Computed values

| Crystal | System | Functional | Density of states within about 0.4 eV of the Fermi level [states/eV per atom] |
|---|---|---|---|
| tetragonal ZrAl$_{3}$ | neutral Zr-on-Al antisite defect (site 1 of 3), 40-atom cell | DFT-r2SCAN | 0.341 |